DFT results

Formula	Symmetry	System	Theory	Result
ScNi₃Cu₂	P2₁3	-	r²SCAN	E_form -0.26 eV atom⁻¹
NaSiBO₄	Cc	-	r²SCAN	E_form -2.70 eV atom⁻¹
Sr₇Ca₂O₉	P2/m	-	r²SCAN	D_calc 4.61 g/cm³; energy relative to the most stable decomposition products 66 meV/atom; cohesive energy per atom 5.31 eV atom⁻¹
Bi₂Si₄O₁₁	P4₂/m	-	HSE06	calculated E_g (direct) 5.77 eV
AgAuSe (111̄) surface	C2/m	-	the study of adsorption in HSE06+D4 (starting from r²SCAN's structures)	O adsorption energy (HSE06+D4) 2.53 eV; S adsorption energy (HSE06+D4) 0.22 eV; oxygen adsorption energy minus sulfur adsorption energy using HSE06 with the D4 dispersion correction 2.31 eV
Ca4Fe14O25	R32	-	r²SCANh	calculated E_g (direct) 2.38 eV; D_calc 4.56 g/cm³; energy relative to the most stable decomposition products 14 meV/atom
Ba₅SrMg₂Si₄O₁₆ (112̄0) surface	P3m1	-	r²SCAN	surface formation energy 0.92 J m⁻²
Ru3Al	P63/mmc	(11-20) surface	r²SCAN	surface formation energy 2.31 J m⁻²
Na₁₂(CN₂)₅	C2/m	-	HSE06	calculated band-gap energy 0.00 eV
Na₂Zr₃As₃S₂	I4/mmm	-	r²SCAN+rVV10	modulus of rigidity 45 GPa; elastic modulus (E) 112 GPa
AgInHfS₄ (112) surface	P4₁22	-	the study of adsorption in HSE06 (starting from r²SCAN+rVV10's structures)	CO adsorption energy (HSE06) -0.58 eV
Ir₃Si₄	Pnma	-	r²SCAN	modulus of rigidity 52 GPa; elastic modulus (E) 144 GPa
In₄Ga₈O₁₅(AsO₄)₂ (0001) surface	P321	-	band alignment in G0W0 (on r²SCAN's bands)	G0W0 ionization potential 11.09 eV; electron affinity χ of the lowest-energy surface from G_0W_0 7.60 eV
hexagonal Gd2O3	P-3m1	-	r²SCAN+rVV10	total magnetic moment per atom 0.00 μB/atom
HgPdF₆ (011̄2) surface	R3̄	atoms: as cut	r²SCAN+rVV10	semi-local DFT ionization potential (IP) 9.11 eV; E_vac − E_CBM (semilocal DFT) 7.00 eV
Au₄Hg₂Cd₃	I4/mmm	-	r²SCAN	compression modulus 78 GPa